Computed values

formula	symmetry	method	result
SbO2F	C2/c	r2SCAN	density-of-states mass of conduction electrons 0.53 m_0; conduction band effective density of states N$_c$ at room temperature 9.7e+18 cm^-3; gap to the next-higher conduction band 4.15 eV; hole effective mass 7.7 m_0; valence band DOS mass 15 m_0; VB effective density of states at room temperature 1.5e+21 cm^-3
KCu2AsBr6	R-3	r2SCAN+rVV10	density-of-states mass of conduction electrons 2.1 m_0; conduction band effective density of states N$_c$ at room temperature 7.4e+19 cm^-3; gap to the next-higher conduction band 0.35 eV; hole effective mass 5.7 m_0; valence band DOS mass 14 m_0; VB effective density of states at room temperature 1.3e+21 cm^-3
triclinic C$_8$H$_{28}$Cl$_8$N$_4$O$_2$Sn	P$\bar{1}$, #2	r2SCAN+rVV10	density-of-states mass of conduction electrons 2.5 m_0; conduction band effective density of states N$_c$ at room temperature 9.9e+19 cm^-3; gap to the next-higher conduction band 2.78 eV; hole effective mass 12 m_0; valence band DOS mass 9.4 m_0; VB effective density of states at room temperature 7.2e+20 cm^-3
tetragonal Cs$_2$SnI$_2$Cl$_4$	I4/mmm, #139	r2SCAN+rVV10	density-of-states mass of conduction electrons 0.44 m_0; conduction band effective density of states N$_c$ at room temperature 7.2e+18 cm^-3; gap to the next-higher conduction band 3.79 eV; hole effective mass 1.5 m_0; valence band DOS mass 3.0 m_0; VB effective density of states at room temperature 1.3e+20 cm^-3
triclinic Rb$_2$NiTiS$_4$	P$\bar{1}$, #2	r2SCAN+rVV10	density-of-states mass of conduction electrons 14 m_0; conduction band effective density of states N$_c$ at room temperature 1.3e+21 cm^-3; energy difference from the first conduction band to the next with the same spin 0.00 eV; opposite-spin CB edge relative to the overall CB minimum 0.01 eV; hole effective mass 23 m_0; valence band DOS mass 11 m_0
Na3ScF6	P21/c	r2SCAN	density-of-states mass of conduction electrons 32 m_0; conduction band effective density of states N$_c$ at room temperature 4.6e+21 cm^-3; gap to the next-higher conduction band 0.00 eV; hole effective mass 49 m_0; valence band DOS mass 44 m_0; VB effective density of states at room temperature 7.3e+21 cm^-3
tetragonal Ba$_3$Cu$_2$Sc$_2$O$_5$S$_2$	I4/mmm, #139	r2SCAN	density-of-states mass of conduction electrons 0.55 m_0; conduction band effective density of states N$_c$ at room temperature 1e+19 cm^-3; gap to the next-higher conduction band 0.31 eV; hole effective mass 1.4 m_0; valence band DOS mass 3.6 m_0; VB effective density of states at room temperature 1.7e+20 cm^-3
Rb2VCl3F	Immm	r2SCAN+U+rVV10	density-of-states mass of conduction electrons 4.7 m_0; conduction band effective density of states N$_c$ at room temperature 2.5e+20 cm^-3; energy difference from the first conduction band to the next with the same spin 0.48 eV; hole effective mass 33 m_0; valence band DOS mass 21 m_0; VB effective density of states at room temperature 2.4e+21 cm^-3
monoclinic Cs$_4$AgBr$_2$Cl	P2/m, #10	r2SCAN+rVV10	density-of-states mass of conduction electrons 1.1 m_0; conduction band effective density of states N$_c$ at room temperature 2.7e+19 cm^-3; gap to the next-higher conduction band 0.38 eV; hole effective mass 3.2 m_0; valence band DOS mass 4.5 m_0; VB effective density of states at room temperature 2.4e+20 cm^-3
orthorhombic Pb$_2$SnS$_4$	Cmmm, #65	r2SCAN+rVV10	density-of-states mass of conduction electrons 0.51 m_0; conduction band effective density of states N$_c$ at room temperature 9.1e+18 cm^-3; gap to the next-higher conduction band 1.17 eV; hole effective mass 0.36 m_0; valence band DOS mass 0.42 m_0; VB effective density of states at room temperature 6.8e+18 cm^-3
triclinic Zn$_2$(SO$_3$)(SO$_4$)	P$\bar{1}$, #2	r2SCAN	density-of-states mass of conduction electrons 0.91 m_0; conduction band effective density of states N$_c$ at room temperature 2.2e+19 cm^-3; gap to the next-higher conduction band 1.09 eV; hole effective mass 12 m_0; valence band DOS mass 12 m_0; VB effective density of states at room temperature 1e+21 cm^-3
SrGe3S4	Pm	r2SCAN	density-of-states mass of conduction electrons 0.57 m_0; conduction band effective density of states N$_c$ at room temperature 1.1e+19 cm^-3; gap to the next-higher conduction band 0.60 eV; hole effective mass 1.1 m_0; valence band DOS mass 1.8 m_0; VB effective density of states at room temperature 6.2e+19 cm^-3
monoclinic Ag$_3$PdBr$_7$	Cm, #8	r2SCAN+rVV10	density-of-states mass of conduction electrons 0.69 m_0; conduction band effective density of states N$_c$ at room temperature 1.4e+19 cm^-3; gap to the next-higher conduction band 0.38 eV; hole effective mass 2.4 m_0; valence band DOS mass 2.5 m_0; VB effective density of states at room temperature 1e+20 cm^-3
olivine-type CaMnSiO$_4$	-	r2SCAN+U	density-of-states mass of conduction electrons 0.48 m_0; conduction band effective density of states N$_c$ at room temperature 8.3e+18 cm^-3; energy difference from the first conduction band to the next with the same spin 1.02 eV; hole effective mass 15 m_0; valence band DOS mass 16 m_0; VB effective density of states at room temperature 1.7e+21 cm^-3
monoclinic LaPuO$_5$	C2/c, #15	r2SCAN	density-of-states mass of conduction electrons 5.5 m_0; conduction band effective density of states N$_c$ at room temperature 3.2e+20 cm^-3; energy difference from the first conduction band to the next with the same spin 0.00 eV; hole effective mass 2.7 m_0; valence band DOS mass 4.4 m_0; VB effective density of states at room temperature 2.3e+20 cm^-3
orthorhombic Sr$_2$YAlCr$_2$O$_7$	Ima2, #46	r2SCAN+U	density-of-states mass of conduction electrons 0.95 m_0; conduction band effective density of states N$_c$ at room temperature 2.3e+19 cm^-3; energy difference from the first conduction band to the next with the same spin 0.49 eV; hole effective mass 2.1 m_0; valence band DOS mass 7.2 m_0; VB effective density of states at room temperature 4.9e+20 cm^-3
Na2Y2O(BO3)2	P21/c	r2SCAN	density-of-states mass of conduction electrons 0.64 m_0; conduction band effective density of states N$_c$ at room temperature 1.3e+19 cm^-3; gap to the next-higher conduction band 0.44 eV; hole effective mass 7.6 m_0; valence band DOS mass 14 m_0; VB effective density of states at room temperature 1.3e+21 cm^-3
Li5Fe3O2F10	P1	r2SCAN+U	density-of-states mass of conduction electrons 31 m_0; conduction band effective density of states N$_c$ at room temperature 4.3e+21 cm^-3; energy difference from the first conduction band to the next with the same spin 0.01 eV; opposite-spin CB edge relative to the overall CB minimum 0.56 eV; hole effective mass 3.6 m_0; valence band DOS mass 3.5 m_0
tetragonal ZnCoON	P4/nmm, #129	r2SCAN	density-of-states mass of conduction electrons 4.3 m_0; conduction band effective density of states N$_c$ at room temperature 2.2e+20 cm^-3; energy difference from the first conduction band to the next with the same spin 0.00 eV; hole effective mass 1.3 m_0; valence band DOS mass 3.2 m_0; VB effective density of states at room temperature 1.4e+20 cm^-3
BaFe2(PO4)2	P3121	r2SCAN+U	density-of-states mass of conduction electrons 0.86 m_0; conduction band effective density of states N$_c$ at room temperature 2e+19 cm^-3; energy difference from the first conduction band to the next with the same spin 0.05 eV; valence band DOS mass 33 m_0; VB effective density of states at room temperature 4.8e+21 cm^-3; energy separation to the next valence band of the same spin 0.00 eV
monoclinic Na$_3$ScCr$_2$O$_6$	C2/m, #12	r2SCAN+U	density-of-states mass of conduction electrons 7.7 m_0; conduction band effective density of states N$_c$ at room temperature 5.3e+20 cm^-3; energy difference from the first conduction band to the next with the same spin 0.03 eV; hole effective mass 6.4 m_0; valence band DOS mass 9.6 m_0; VB effective density of states at room temperature 7.4e+20 cm^-3
tetragonal Cu$_2$MoTe$_4$	I$\bar{4}$2m, #121	r2SCAN+rVV10	density-of-states mass of conduction electrons 1.5 m_0; conduction band effective density of states N$_c$ at room temperature 4.7e+19 cm^-3; gap to the next-higher conduction band 0.01 eV; hole effective mass 0.64 m_0; valence band DOS mass 1.3 m_0; VB effective density of states at room temperature 3.6e+19 cm^-3
MgZnSe2	P3m1	r2SCAN	density-of-states mass of conduction electrons 0.14 m_0; conduction band effective density of states N$_c$ at room temperature 1.4e+18 cm^-3; gap to the next-higher conduction band 2.65 eV; hole effective mass 1.6 m_0; valence band DOS mass 3.2 m_0; VB effective density of states at room temperature 1.4e+20 cm^-3
trigonal K$_3$I$_2$Br	P$\bar{3}$m1, #164	r2SCAN+rVV10	density-of-states mass of conduction electrons 0.36 m_0; conduction band effective density of states N$_c$ at room temperature 5.5e+18 cm^-3; gap to the next-higher conduction band 1.22 eV; hole effective mass 2.6 m_0; valence band DOS mass 4.2 m_0; VB effective density of states at room temperature 2.1e+20 cm^-3